First-principles data

## CaPtGa₂ in No. 63, (001) facet, 6.9 Å thick
r2SCAN results
work function: 3.95 eV

## MgMoF₅ in No. 15, scandium dopant on a magnesium site, 1 of 4 replaced
TASK results
remark: not the ground state
total spin moment per cell: 11 μB
maximum site-projected spin moment: 2.485 μB